DFT results

compound  space group  method  remark  result
rhombohedral Cs2 O7 Sr1 Ta2  R-3m  r2SCAN  or more  effective hole mass mh* along the direction of largest mass 50 m_e
monoclinic Cd1 Cu1 Ga1 S3  Cm  r2SCAN  -  density 4.57 g cm⁻³; ΔE vs. competing phases 28 meV per atom